{"formula": "intermediate in the aqueous cleavage of the Si-C bond of Si(CH3)(OH)2-CH3 (a cluster model of a low-k organosilicate) by acid hydrolysis with H3O⁺", "case": "3 further explicit waters, etchant at 1 mol/L, dissociative path; at this point: with the bond broken and nothing in its place", "xc": "B3LYP-D4/C-PCM", "silicon–carbon separation along the bond to the leaving group [Å]": 3.086}
{"formula": "the transition state of the gas-phase reaction Ru(C2H5)Cp(CO)2 + Si(NH2)4 → Ru(C2H5)(NH2)(CO)2 + Si(NH2)3(cyclo[CHCHCHCHCH])", "case": "singlet path, step 1 of 2; second reactant: a molecular model of an amino group; surface modeled: silicon nitride", "xc": "ωB97X-D3(BJ)", "remark": "another of the model's groups binds in the highest saddle, which may lie too low", "Si-C bond distance (bond that forms during the reaction) [Å]": 2.07, "Mayer bond order (MBO) of the Si–C bond created during the reaction": 0.79}
{"formula": "first transition state in aqueous cleavage of the Si-C bond of Si(CH3)(OH)2-CH3 (cluster model of a low-k organosilicate) by HF2⁻", "case": "3 further explicit waters, etchant at 1 mol/L, associative path; at this point: Si-F forms", "xc": "B3LYP-D4/C-PCM", "silicon–carbon separation along the bond to the leaving group [Å]": 1.867, "magnitude of the unstable-mode frequency [cm-1]": 128, "length of the forming Si–F bond [Å]": 2.205, "forming bond–leaving group bond angle [°]": 84}
{"formula": "the transition state of the gas-phase insertion SiH(CH3)3 + GeH2 → CH3GeH2SiH(CH3)CH3", "case": "singlet path", "xc": "ωB97X-D3(BJ)", "breaking Si–C bond length [Å]": 2.24, "Si–C Mayer BO (bond being broken)": 0.53, "length of the forming Si–Ge bond [Å]": 2.43, "Mayer bond order (MBO) of the Si–Ge bond being formed": 0.74, "length of the forming Ge–C bond [Å]": 2.26, "Mayer bond order (MBO) of the Ge–C bond being formed": 0.60}
{"formula": "first transition state in the aqueous cleavage of the Si-C bond of Si(OSiH3)(OH)2-CH3 (a cluster model of a low-k organosilicate) by two HF", "case": "3 further explicit waters, etchant at 1 mol/L, its parts already together, associative path; at this point: Si-F forms and 2 H transfers", "xc": "B3LYP-D4/C-PCM", "silicon–carbon separation along the bond to the leaving group [Å]": 1.859, "magnitude of the unstable-mode frequency [cm-1]": 173, "length of the forming Si–F bond [Å]": 2.122, "forming bond–leaving group bond angle [°]": 84}
{"formula": "the intermediate in the aqueous oxidation of the Si-C bond of SiF3-CH2SiH3 (a cluster model of SiC or SiCO) by peracetic acid", "case": "3 further explicit waters, etchant at 1 mol/L, multistep oxidation; at this point: adduct", "xc": "B3LYP-D4/C-PCM", "silicon–carbon separation along the bond to the leaving group [Å]": 1.892}
{"formula": "intermediate in the aqueous oxidation of the Si-C bond of Si(OH)F2-CH3 (a cluster model of a low-k organosilicate) by peracetic acid", "case": "3 further explicit waters, etchant at 1 mol/L, multistep oxidation; at this point: adduct", "xc": "B3LYP-D4/C-PCM", "silicon–carbon separation along the bond to the leaving group [Å]": 1.881}
{"formula": "transition state of the gas-phase ligand exchange Ni(CH2CHCH2)Cp + SiH2I2 → NiCpI + SiH2ICH2CHCH2", "case": "step 1 of the 2-step singlet mechanism", "xc": "ωB97X-D3(BJ)", "Si-C bond distance (bond that forms during the reaction) [Å]": 3.18, "Mayer bond order (MBO) of the Si–C bond created during the reaction": 0.08}